r2SCAN meta-GGA gives Ta2VC3 in C2/m, No. 12 a ratio of the two largest principal plasma energies (smaller/larger) of 0.89, a solar absorptance of a flat surface of 40 %, a visible light transmittance of a film 200 nm thick of 0.00 %, a plasmonic quality factor −ε_1/ε_2 at 555 nm of 0.00, a reflectivity R(λ = 555 nm) of 43 % and a polarised reflectance contrast ΔR at 555 nm of 2 points.
linear response in r2SCAN predicts that Sc5Pd4Si6 in Immm, No. 71 has an electron-phonon coupling strength of 0.21.
strained cells' levels (r2SCAN, without spin-orbit coupling) gives CuAlTe2 in I-42d an electron DP constant of 5.4 eV.
r2SCAN+U gives Cu2As2O7 in C2/m a magnetic moment per atom of 0.0 μB/atom.
r2SCAN+D4 gives fluoranil in P2_1/c, No. 14 a shear elastic modulus of 5 GPa and an E of 13 GPa.
r2SCAN meta-GGA gives Fe2Rh5Ge in Pbam, No. 55 a computed band-gap energy of 0.0 eV.
r2SCAN, Reuss's bound at 300 K gives MgNi3P2 in C2/m, No. 12 a r2SCAN-calculated K_Reuss at 300 K of 149.4 GPa.
HSE06 hybrid DFT predicts that Li2Zn3F8 in C2/m, No. 12 has a computed band-gap energy of 6.8 eV.
r2SCAN, for the best-conducting or the mean polarisation predicts that orthorhombic copper germanide has a lowest plasmon energy ħω_p (highest-conductivity or averaged polarization) of 17.28 eV.
r2SCAN meta-GGA predicts that Mg3RuO6 in R-3 has a bulk elastic modulus of 143 GPa.
HSE06 hybrid DFT gives BiAl2S4 in P4/nnc a highest principal lattice thermal conductivity at 300 K from the Peierls–Boltzmann equation with the HSE06 hybrid functional of 7.43 W/m-K.
r2SCAN meta-GGA gives double perovskite La2MgSnO6 (10-1) a surface energy of 1.4 J/m².